Computed values

Q: What does r2SCAN meta-GGA give for Cd migration by the vacancy mechanism in ZnSe (space group F-43m) (zinc-blende, on Zn's site, paired with a vacancy of Zn, charge -2)?
A: The migration barrier in all three dimensions is 1.38 eV and the highest saddle-point energy for solute jumps is 0.84 eV.

Task: estimate the RPA+ on r²SCAN's orbitals result for diffusion of interstitial Mn in zinc-blende ZnS (q = +2, unpaired electrons: 5) (remark: this method missed its lab check).
Answer: migration energy for three-dimensional diffusion 0.86 eV

Q: What does RPA+ on HSE06's orbitals give for diffusion of Al-site Ga via Al vacancies in wurtzite AlN (q = -3) (remark: this method missed its lab check)?
A: The barrier height for (0 0 1) in-plane migration is 2.17 eV.

Q: What does r²SCAN on a learned potential's paths give for diffusion of interstitial Mg in MgCN2 (space group R-3m) (ion charge: 2, path: the easiest)?
A: The migration barrier is 0.15 eV.

Task: estimate the r2SCAN meta-GGA result for diffusion of interstitial B in anatase TiO2 (q = +3) (remark: this method missed its lab check).
Answer: migration energy for three-dimensional diffusion 1.16 eV

Q: What does r2SCAN meta-GGA give for diffusion of interstitial Ta in rutile GeO2 (space group P42/mnm) (q = +5) (remark: r2SCAN's barrier changed by -0.85 eV from the smaller supercell to the larger, so it may not be converged in the cell's size; In r2SCAN a form with the displaced host atom further from the guest, or the host further rearranged, lies up to 0.8 eV below the lowest compact form)?
A: The migration barrier in all three dimensions is 2.08 eV.

Q: What does r2SCAN meta-GGA give for diffusion of interstitial P in wurtzite GaN (q = +3) (remark: this method missed its lab check)?
A: The barrier height for (0 0 1) in-plane migration is 0.99 eV.

Q: What does r²SCAN+rVV10 on a learned potential's paths give for Se vacancy (Va_Se) diffusion in 1T-PtSe2 (path: the easiest)?
A: The migration barrier is 2.00 eV.

Q: What does r2SCAN meta-GGA give for diffusion of interstitial vanadium in zinc-blende GaSb (space group F-43m) (q = +2, unpaired electrons: 3)?
A: The migration barrier in all three dimensions is 1.20 eV.

Q: What does RPA+ on r²SCAN's orbitals give for O migration by the vacancy mechanism in Ga2O3 (β-phase, charge +2) (remark: not checked against measurements)?
A: The single-hop diffusion barrier at the second-shortest hop distance of 2.65 Å is 1.82 eV.

Q: What does CCSD(T) embedded in RPA+ give for diffusion of interstitial K in orthorhombic Si2N2O (q = +1) (remark: this method missed its lab check)?
A: The Em along [0 0 1] is 0.92 eV.

Task: estimate the r2SCAN meta-GGA result for diffusion of interstitial Sb in garnet Y3Al5O12 (space group Ia-3d) (q = -1) (remark: In r2SCAN a form with the displaced host atom further from the guest, or the host further rearranged, lies up to 0.4 eV below the lowest compact form; The lowest form's or the saddle's largest moves, in the smaller cell and then in HSE06, add up to over 0.8 Å, so HSE06's value is less sure).
Answer: migration barrier in all three dimensions 0.72 eV